Simulation summary

H-terminated 4H-SiC(11-20), reaction SiH3(g) + H* → SiH4(g) (abstraction by a radical) at a surface Si atom, periodic surface cell, 1.07 nm² | r²SCAN+rVV10 | transition-state interatomic distance of the Si–H bond made in the reaction: 1.76 Å | d(Si–H) at the TS (bond cleaved): 1.76 Å | lower bound on the size of the imaginary frequency along the reaction coordinate at the TS: 743 cm-1
amorphous InGaZnO4, O atom (of a hydroxyl; neighbours Ga at 1.93 Å (which has 3 O), In at 2.62 Å (6 O); H at 0.992 Å; 0.99 Å from the defect) at interstitial H (charge -1; as a hydroxyl; nearest metals Ga at 2.2 Å, Zn at 2.3 Å, Ga at 2.7 Å, Ga at 2.7 Å and In at 3.0 Å) | HSE06 ΔSCF on r²SCAN geometries (remark: a learned potential made the glass; metals trap two of the electrons, and in HSE06 such forms are almost never as stable as charge +1; without the cell's charged background, about 0.2 eV higher per unit of positive charge) | O 1s chemical shift in binding energy, referenced to the average of all O sites in the defect-free film: 0.75 eV
zirconium silicate in I4_1/amd, Zr vacancy (V_Zr), charge -3, spin 1/2, about Cs symmetry, nucleus: Si with 4 O at 1.58 to 1.66 Å, 3.24 Å from the atom with the most spin | HSE06 hybrid DFT (remark: this charge is never the stable one; the state is in doubt; the isotropic part lacks core polarization) | weakest principal silicon-29 hyperfine coupling: -0.06 MHz | intermediate-magnitude principal value of the ²⁹Si hyperfine tensor: 0.96 MHz | largest-magnitude principal component of A(²⁹Si): 1.05 MHz
gas-phase abstraction reaction of SiH3N(CH3)2 with CH3 to give SiH2N(CH3)2 and CH4 | ωB97X-D3(BJ) | activation entropy at 298 K and 1 bar relative to the separated reactants on the doublet surface: -118.1 J/(mol K) | change in zero-point energy on going from the free reactants to the doublet transition state: 0.4 kJ mol⁻¹
HfO2 (polar orthorhombic, No. 29) doped with Sc and Ta on 12.5% and 12.5% of the cation sites respectively, fully relaxed, single Hf24Sc4Ta4O64 SQS | r2SCAN meta-GGA (remark: not checked against measurements) | B_H: 207 GPa | isotropic aggregate shear modulus, (G_V + G_R)/2: 114 GPa
t-Hf0.5Zr0.5O2 (101) slab in vacuum (P42/nmc, 2 cation layers), clean slab, Hf and Zr on alternating planes, indexed to a 3.6 × 3.6 × 5.2 Å bulk cell | r²SCAN+rVV10 (remark: not checked against measurements) | surface energy (mean of both faces): 1.43 J m⁻² | E_rel (reference: bulk monoclinic P21/c): 1103.5 meV per cation | E_rel of the parent crystal (reference: bulk monoclinic P21/c): 94.9 meV per cation | absolute difference in E_vac between the top and bottom surfaces: 0.04 eV
Ir(C2H4)2 adsorbed on Si-terminated IrSi(011) (axes b < a < c) | rev-vdW-DF2 | nearest-neighbour Ir_ads–Si_surf distance: 2.35 Å | shortest Ir(adsorbate)–Ir(surface) bond length: 2.75 Å | longest Ir–C bond in the adsorbed species: 2.19 Å | C–C bond distance in the adsorbate: 1.42 Å
hafnium oxide in P2_1/c, monoclinic baddeleyite, a < b < c, β = 100°, under uniaxial compressive stress along [100] | RPBE | compressive Cauchy stress at a compressive strain of 0.8%: 1.87 GPa | compressive Cauchy stress at a compressive strain of 2%: 4.59 GPa | compressive Cauchy stress at a compressive strain of 4%: 8.81 GPa | compressive Cauchy stress at a compressive strain of 6%: 12.4 GPa | compressive Cauchy stress at a compressive strain of 8%: 15.4 GPa | compressive Cauchy stress at a compressive strain of 10%: 17.3 GPa
w-Al0.67Sc0.33N(0001) capacitor (Pt(111) electrodes, shorted, V = 0), 8 cation planes thick, ordered alloy with zigzag chains of the rarer cation, at +2% biaxial strain, fcc Pt strained to fit the film, abrupt single-domain model | TASK on r²SCAN+rVV10 geometries (remark: the same calculation in HSE06 missed its lab check) | E_C − E_F at the interface that the polarisation points away from: 2.06 eV | electron barrier Φ_e at the interface with positive bound polarization charge: 2.18 eV | depth of the valence-band maximum below the electrode Fermi level (P away from the interface): 1.34 eV | hole Schottky barrier height with polarization pointing toward the interface: 1.22 eV
amorphous In-Zn-O with In:Zn = 1:2, O atom (bonded to 2 In and 2 Zn; to 2 In and 1 Zn without the defect; 3.69 Å from the defect) at an O vacancy (charge 0; the missing O was bonded to 4 In; nearest metals In at 1.7 Å, In at 1.8 Å, In at 2.5 Å, Zn at 2.9 Å and In at 2.9 Å) | HSE06 on r²SCAN geometries (remark: such values missed their lab check; a learned potential made the glass; includes a lasting rearrangement of the glass) | electric quadrupole coupling constant C_Q of the O-17 nucleus: 4.49 MHz
the aqueous cleavage of the Si-O bond of Si(OSiH3)2(OH)-OSiH3 (a cluster model of SiO2) by H3PO4 with H3O⁺, 3 further explicit waters, etchant at 1 mol/L, its parts already together, associative path | ωB97M-V/SMD//B3LYP-D4 (remark: this method missed its lab check; in ωB97M-V/SMD it lies below a neighboring minimum, so is no barrier from that side) | ΔG(TS3, Si–O cleavage) vs. separated reactants at 25 °C: 60.7 kJ mol⁻¹
reaction of H3PO4(aq) with the low-k SiOCH model cluster Si(CH3)(OH)2-OSi(OH)3 that cleaves the Si–O bond, with 3 extra explicit solvent waters and 1 molar etchant, a second alternative (associative) to the lowest-lying pathway found | ωB97M-V/SMD//B3LYP-D4 (remark: this method missed its lab check) | Gibbs free energy of activation ΔG‡ at 25 °C for the greatest climb from the reactants or any previously reached minimum: 98.1 kJ mol⁻¹